We ran rev-vdW-DF2 on solid Ru(C11H18)(cod) (C11H18 has SMILES C=C(CC(C)=C([CH2-])C)[C-](C)C) (P21/c phase, molecular solid, 4 formula units in each primitive cell) (remark: this method missed its lab check on differences between like compounds; this functional's sublimation energies depend on the pseudopotentials) and found that its electronic sublimation energy (no vibrational corrections) is 125.9 kJ mol⁻¹, its sublimation enthalpy at 298 K from the static energy with a −2RT correction is 120.9 kJ mol⁻¹, its cohesive energy of the crystal relative to unrelaxed molecules is 126.9 kJ mol⁻¹ and its negative of the monomer deformation energy in the crystal (−E_def) is -1.1 kJ mol⁻¹.
We ran HSE06-D3(BJ)//r²SCAN+rVV10 on the etch step *NH2 + *NH → *N + NH3(g) (NH3 forming from NH2 and a neighbouring NH; once the site has reacted with 3 HF) on β-Si₃N₄ (0001), clean surface (1.50 nm² surface cell) (remark: not checked against measurements; the initial surface may have a lower form; the surface is metastable, as it has a lower form) and found that its E_act is 0.98 eV, its ETS − E_products(ads) is 1.29 eV and its overall barrier including desorption (largest rise from any state to a later one) is 2.54 eV.
We ran transition-state theory on ωB97M-V//r²SCAN+rVV10 on (cyclopentadienyl)tris(dimethylamido)hafnium adsorbed on Si-CH₃-terminated amorphous SiO₂ (4.1 groups per nm²) (1.45 nm² supercell) (remark: not checked against measurements; one patch of a glass that a learned potential made; the slab may have a lower form) and found that its Arrhenius activation energy Ea,des for desorption of the intact molecule, T = 250 °C is 0.74 eV, its log10 of the rate constant for non-dissociative desorption in s⁻¹ at 150 °C is 9.9, its log10 of the rate constant for non-dissociative desorption in s⁻¹ at 250 °C is 11.6 and its log10 of the rate constant for non-dissociative desorption in s⁻¹ at 350 °C is 12.7.
When the aqueous equilibrium [InF(H2O)5]²⁺ ⇌ [InF(OH)(H2O)4]⁺ + H⁺ is calculated with ωB97M-V/SMD//B3LYP-D4 with 12 explicit outer waters (remark: this method missed its lab check; the method's mean absolute error on like measurements is 1.6 log units), the pKa (25 °C) is 4.2 and the standard Gibbs free energy change for the reaction at 25 °C is 24.1 kJ mol⁻¹.
We ran optB88-vdW//rev-vdW-DF2 on the reaction SiH4* + Cl* → SiH3* + HCl* on Si-terminated tetragonal MoSi2(112) (remark: not checked against measurements) and found that its reaction energy E_rxn, non-interacting separate adsorbates is 0.73 eV.
When a Zn atom (bonded to 4 O; to 3 O without the defect; 2.69 Å from the defect) at interstitial H (charge +1; as a hydroxyl; nearest metals Ga at 2.5 Å, Zn at 2.5 Å, Zn at 2.7 Å, Ga at 2.7 Å and Ga at 2.8 Å) in InGaZnO₄ with an amorphous structure is calculated with r²SCAN (remark: such values missed their lab check; a learned potential made the glass; includes a lasting rearrangement of the glass), the electric quadrupole interaction constant C_Q(⁶⁷Zn) is 41.8 MHz and the quadrupolar asymmetry parameter ηQ is 0.46.
When the reaction Ru(dmbd)(CO)3* + O* → Ru(CH3C(CH)C(CH2)CH3)(CO)3* + OH* on Ru(0001) (dmbd: 2,3-dimethylbutadiene) is calculated with harmonic transition-state theory on rev-vdW-DF2 (remark: this method missed its lab check on barriers), the log10 of the reverse rate constant in s⁻¹ at 300 °C, per site at unit coverages is -1.2.
We ran HSE on Ga on In's site in zinc-blende InSb (F-43m) (with the pure elements as reservoirs) (remark: an unsure finite-size correction; not checked against measurements) and found that its defect formation energy with EF halfway between the VBM and CBM is 0.01 eV, its most stable charge state with the Fermi level at midgap is 0.00 e and its defect formation energy ΔHD,q (q = 0, EF = EV) is 0.01 eV.
We ran r²SCAN+rVV10 on the etch step CH3F(g) → CH3 (on 1 O) + F (on 1 Hf) (CH3F breaking its C-F bond) on HfO₂(-111) (monoclinic phase, bare surface) (1.31 nm² surface cell) and found that its fluorine-carbon distance in the transition-state geometry, for the bond that breaks is 1.95 Å and its lower bound on the imaginary frequency of the first-order saddle point is 574 1/cm.
When Si–O bond cleavage by aqueous F⁻ in the low-k organosilicate cluster model Si(CH₃)₃-OH (associative pathway, 3 additional explicit waters, etchant concentration 1 mol/L) is calculated with DLPNO-CCSD(T)/CBS//B3LYP-D4 plus ωB97M-V/SMD solvation (remark: this method missed its lab check), the ΔG‡(25 °C, largest rise from reactants or any earlier minimum) is 101.3 kJ mol⁻¹ and the log10 of the Eyring rate constant per bond (s⁻¹) at 25 °C and 1 M etchant is -5.0.
When the reaction Hf(CH3)* + F* + Al(CH3)3(g) → Hf(CH3)2* + AlF(CH3)2(g) at a top Hf atom (originally bonded to 6 F) on amorphous HfOF₂ model (1.39 nm² surface cell) is calculated with RPBE//r²SCAN+rVV10 (remark: not checked against measurements; one site of one small amorphous model), the ligand-uptake reaction energy is 1.32 eV.
When an O atom (bonded to 1 In and 2 Zn; 3.10 Å from the defect) at an O vacancy (charge 0; the missing O was bonded to 2 Ga and 1 Zn; nearest metals Zn at 1.6 Å, Ga at 1.6 Å, Ga at 1.6 Å, Ga at 3.1 Å and Ga at 3.3 Å) in amorphous In-Ga-Zn-O (In:Ga:Zn = 1:2:1) is calculated with r²SCAN (remark: such values missed their lab check; a learned potential made the glass), the C_Q(¹⁷O) is 5.70 MHz and the quadrupolar asymmetry parameter ηQ is 0.42.
We ran transition-state theory on HSE06-D3(BJ)//r²SCAN+rVV10 on the reaction Ru(dmbd)(CO)3 → Ru(dmbd)(CO)2* + CO (Ru(dmbd)(CO)3 = tricarbonyl(2,3-dimethylbutadiene)ruthenium) on AlN(0001), with NH2 on three in four of the top Al atoms and NH3 on the rest (1.00 nm² cell, gas at 10 Pa) (remark: r2SCAN+rVV10 missed its lab check on sticking probabilities; a lower path may exist; the polar slab has an unscreened field; the saddle may be that of another motion) and found that its Arrhenius activation energy at 250 °C, relative to the adsorbed state is 1.85 eV, its log10 of the first-order rate constant for reaction of the adsorbed species, in s⁻¹, at 250 °C is -3.6, its log10 kr (reverse reaction, kr in s⁻¹) at 250 °C is 6.7 and its lg of the reactive collision probability at the surface at 250 °C is -16.0.
We ran TASK on r²SCAN geometries on bulk GaAs (F-43m) in which 3.12% of the arsenic sites are occupied by silicon (impurity density 6.9×10²⁰ cm⁻³) (periodic neutral impurities, r2SCAN lattice of the undoped host, spin-orbit coupling neglected) (remark: not checked against measurements) and found that its free holes per dopant is 1.
We ran harmonic transition-state theory on RPBE//rev-vdW-DF2 on the reaction tmeda* → CH3N(CH3)CH2CHN(CH3)CH3* + H* on Si-terminated CoSi2(111) (tmeda: tetramethylethylenediamine) and found that its log10(kf/s⁻¹) at 200 °C is 1.6, its log10(kf/s⁻¹) at 300 °C is 3.6, its log10(kf/s⁻¹) at 400 °C is 5.1, its log10 of the reverse rate constant in s⁻¹ at 300 °C, per site at unit coverages is 5.5 and its log10 of the fraction of gas-phase collisions with the surface that lead to reaction at 300 °C is -17.0.
We ran RPBE on r²SCAN+rVV10 geometries on lone W adatom on a suspended 1H-MoS₂ sheet, one layer thick, with a 21.8° tilt boundary of pentagons and heptagons with Mo-Mo bonds (remark: the same calculation in r2SCAN+rVV10 missed its lab check) and found that its maximum binding energy over all sites, relative to the free atom (positive = bound) is 5.53 eV, its transition-state energy for penetration relative to the free atom is -5.02 eV, its energy relative to an adatom on the pristine sheet at its deepest site is -4.23 eV and its ETS for penetration vs. adatom on the pristine sheet is -3.71 eV.
When the asymmetric 46.4° grain boundary (12 -11 5)/(16 -3 -5) (Σ29) in bcc Mo is calculated with r²SCAN (remark: not checked against measurements), the grain boundary energy (γgb) is 2.19 J/m².
When copper diffusion by exchange with a vacancy in ruthenium aluminide (RuAl) (Pm-3m) (substitutional on the Ru site, paired with a Ru vacancy, chemical potentials limited by the elemental phases or spontaneous vacancy formation, competing compounds neglected) is calculated with RPBE on r²SCAN geometries (remark: the same calculation in r2SCAN missed its lab check; an upper bound; diffusion in real samples may be far faster), the diffusion activation energy at the equilibrium vacancy concentration under Ru-rich conditions is 3.65 eV and the diffusion activation energy at the equilibrium vacancy concentration under Al-rich conditions is 2.39 eV.
When bismuth-doped Si₃Ge (P-4m2) with [Bi_Si] = 1.5×10²¹ cm⁻³ (4.17% of that sublattice) (ordered alloy, periodic array of neutral dopants, site beside 2 Si and 2 Ge, at the undoped r2SCAN lattice, site symmetry mm2, no spin-orbit coupling) is calculated with r²SCAN (remark: not checked against measurements; another form is close in energy, and other methods may prefer it), the height of the Fermi level above the conduction band bottom for rigid-band doping of the pure crystal to the same free-electron density is 0.539 eV and the Fermi-level density of states N(EF) for the same number of electrons in rigid host bands is 7e+21 per eV per cm³.
When t-Hf₀.₅Zr₀.₅O₂ (space group P42/nmc) co-doped with 12.5% La and 6.25% Ce on cation sites plus 3.12% compensating V_O per O site (0 GPa, Hf₁₃Zr₁₃La₄Ce₂O₆₂ quasirandom supercell, single configuration) is calculated with r²SCAN+rVV10 (remark: not checked against measurements; the tetragonal cell is distorted, and is tetragonal only on average), the calculated Eg (counting any defect levels) is 1.98 eV.
When a free pair of neutral strontium and rhenium atoms (lowest-lying state found, measured from the free-atom dissociation limit) is calculated with scalar-relativistic CCSD(T) (remark: not checked against measurements), the energy relative to the separated atoms at R = 0.6 Å is 1742.9 eV, the energy relative to the separated atoms at R = 0.7 Å is 994.9 eV, the energy relative to the separated atoms at R = 0.8 Å is 598.8 eV, the energy relative to the separated atoms at R = 0.9 Å is 368.2 eV and the energy relative to the separated atoms at R = 1 Å is 229.5 eV.
When the gas-phase reaction MoF6 → MoF5 + F is calculated with CCSD(T)//PBE0-D3(BJ), the bond-breaking enthalpy at 298 K is 351.7 kJ mol⁻¹.
When the gas-phase dissociative electron attachment e⁻ + InMe(OMe) → In(OMe) + CH3⁻ is calculated with ωB97M-V//ωB97X-D3(BJ) (remark: not checked against measurements), the thermodynamic energy threshold E_thr at 0 K is 0.61 eV.
When the reaction [C5H14NSi]* + TaCl5 → Cl* + [C5H14NSi]TaCl4* at a full inhibitor layer of (dimethylamino)trimethylsilane (bound by SiMe3(NMe2) → SiC5H14N* + ½ H2; 2.0 per nm²) on bare W(110) (1.48 nm² cell, gas at 10 Pa) is calculated with transition-state theory on optB88-vdW//r²SCAN+rVV10 (remark: not checked against measurements; an unconfirmed saddle; its electronic state is in doubt; with estimated vibrations), the log10 of the first-order rate constant for reaction of the adsorbed species, in s⁻¹, at 400 °C is 7.0.
We ran rev-vdW-DF2 on an ordered monolayer of the alcohol C18H38O (R-OH → RO* + ½ H2, R = octadecyl) on bare Cu(111) (3.64 molecules per nm², 1 per cell) (remark: this kind of calculation missed its lab check) and found that its ML thickness (top atom of uncoated substrate to top atom of film, leaving out H) is 17.1 Å.
When gaseous CF3OO⁻ (singlet, anion of: trifluoromethylperoxyl radical) is calculated with ωB97X-D3(BJ), the carbon–fluorine bond length is 1.365 Å, the carbon–oxygen bond length is 1.300 Å and the O–O separation is 1.479 Å.
We ran r²SCAN+rVV10 with HSE06 band edges on Li on Mo's site in 2H-MoS2 (P63/mmc) (in the growth that favours it most, with chemical potentials relative to the elements of -2.27 eV for Li and -2.97 eV for Mo) (remark: not checked against measurements) and found that its defect formation energy ΔHD,q (q = +1, EF = EV) is 3.94 eV, its defect formation energy ΔHD,q (q = 0, EF = EV) is 3.87 eV, its defect formation energy ΔHD,q (q = -1, EF = EV) is 4.16 eV and its defect formation energy with EF halfway between the VBM and CBM is 3.42 eV.
We ran HSE06 + Boltzmann transport with a constant mean free path on BaSb₃ (C2/m) (crystal structure from r²SCAN, lattice constants ordered c < b < a) (remark: not checked against measurements; without dispersion, so weakly bound layers or chains may lie too far apart; its Fermi surface is small, so slight doping could change this greatly) and found that its transverse orbital magnetoresistance ratio averaged over three axes for field times mean free path of 100 T nm is 3.6 %, its transverse orbital magnetoresistance ratio averaged over three axes for field times mean free path of 1000 T nm is 130 %, its longitudinal orbital MR (three-axis average, field × mean free path = 100 T nm) is 1.6 % and its longitudinal orbital MR (three-axis average, field × mean free path = 1000 T nm) is 14 %.
When the exchange reaction IrF₆(g) + Al(CH₃)₂Cl(g) → IrClF₅(g) + Al(CH₃)₂F(g) is calculated with ωB97X-D3(BJ), the Ir-Cl bond length in the first product (bond formed by the reaction) is 2.19 Å, the Mayer bond order (MBO) of the newly formed Ir–Cl bond in the first product is 1.17, the Hirshfeld charge of Ir in the first product is 0.78 e, the r_Al–F (new bond in product 2) is 1.67 Å, the Mayer bond order of the second product's new aluminum–fluorine bond is 1.06 and the Hirshfeld charge of the aluminum atom in the second product is 0.65 e.
When the band of the skeletal bend at Mo bonded to Cl, two O and Si (mixed with the Mo-Cl stretch of Cl bonded to Mo; one mode per cell) at the reacting site after the step Si-H* + MoO2Cl2 → Si-MoO2Cl* + HCl on H-terminated 4H-SiC(0001) (one H per surface Si atom) (cell area 1.0 nm²) is calculated with r²SCAN+rVV10 (remark: the product may have lower forms), the fraction of the band's vibrational character from the assigned motion is 79 %.
When Cr on Al's site in zinc-blende AlAs (F-43m) is calculated with HSE (remark: this method missed its lab check on levels), the luminescence band width at 300 K for capture of a hole by the defect with charge -1 is 0.25 eV.
When gaseous PO2⁻ (singlet, anion of: phosphorus dioxide) is calculated with ωB97X-D3(BJ), the centre-to-ligand P–O distance is 1.500 Å and the O–P–O angle is 119 °.